## rhombohedral CdGa4Sb4Se [R3m, rhombohedral]
HISS results
effective mass of electrons: 0.07 mₑ

## triclinic Mg4SbAs7 [P1, triclinic]
PBEsol results
effective mass of electrons: 0.45 mₑ

## orthorhombic Cs2SeF2Br2Cl2 [Fmmm, orthorhombic]
r2SCAN+D3(BJ)-ATM results
effective mass of electrons: 0.66 mₑ

## Au3VTe4 [P-43m]
PBEsol results
remark: doubtful
effective mass of electrons: 1.33 mₑ

## tetragonal CuAuZnSiSe4 [I-4, tetragonal]
r2SCAN results
effective mass of electrons: 0.09 mₑ

## monoclinic SrZrAs2O8 [C2/m, monoclinic]
rMGGAC results
remark: doubtful
effective mass of electrons: 1.06 mₑ

## monoclinic Ba4RhAsBrCl [P2/m, monoclinic]
PBEsol results
effective mass of electrons: 0.41 mₑ

## orthorhombic In3P2As [Imm2, orthorhombic]
PBEsol results
remark: doubtful: the gap is so narrow that the bands may be inverted
effective mass of electrons: 0.02 mₑ

## tetragonal MgBeHg2S4 [I-42m, tetragonal]
PBEsol results
effective mass of electrons: 0.15 mₑ

## AgAuI2 [C2/m]
r2SCAN results
remark: doubtful
effective mass of electrons: 0.51 mₑ

## monoclinic Rb3La3S3Te2Se [Cm, monoclinic]
r2SCAN results
remark: doubtful
effective mass of electrons: 0.68 mₑ

## monoclinic AcLaTl2Se2S2 [P2/m, monoclinic]
r2SCAN results
remark: doubtful
effective mass of electrons: 0.99 mₑ